Computed values

With a mean-field microkinetic model on RPBE//rev-vdW-DF2 (worse than guessing on published processes), we obtain for Rh-on-Rh(111) thermal ALD (pulse order: Rh(Me-amd)(CO)₂, NH₃, H₂) (doses: 10 Pa for 2 s then 100 Pa for 10 s then 100 Pa for 10 s, with 5 s purges, Me-amd: N,N'-dimethylacetamidinate) (remark: this model missed its lab check; the model has no sink for the precursor's carbon, so any that stays limits growth; unlimited, CVD-like growth from an endless supply of gas) a net GPC (Rh, 100 °C) of 1.1 atoms/nm².
Calculations on RhSi thermal ALD with sequential RhCl₃, SiHCl₃ and H₂ pulses on Si-terminated RhSi(011) (MnP-type cell with b < a < c) (doses: 10 Pa for 2 s then 100 Pa for 10 s then 100 Pa for 10 s, with 5 s purges) with a mean-field microkinetic model on rev-vdW-DF2 (worse than guessing on published processes) (remark: this model missed its lab check; growth from the precursor alone may be false; saturation is unsure, as dense layers rebuild the surface; self-limited growth, off the film's composition; not yet steady; growth may be false, as a reactant would probably just condense) yield a net GPC (Rh, 100 °C) of 0.48 atoms/nm² and a net GPC (Si, 100 °C) of 0.00 atoms/nm².